Simulation summary

Within r²SCAN+rVV10, Bi4GeTe6S (#164) is found to have a calculated least direct gap of 0.60 eV and a calculated band gap with spin-orbit coupling of 0.00 eV.
Pt3In7 (#229) was studied in PBEsol + SOC, where its highest phonon energy equals 25 meV.
Within r2SCAN, trirutile Al2TeO6 is found to have a volume of 9.6 Å³/atom.
P-type carriers in Al2CS (#122) was studied in r²SCAN + SOC, where its highest power factor over relaxation time (300 K) equals 28 ×10¹⁰ W/(m K² s), its highest power factor over relaxation time (600 K) equals 78 ×10¹⁰ W/(m K² s) and its highest power factor over relaxation time (900 K) equals 120 ×10¹⁰ W/(m K² s).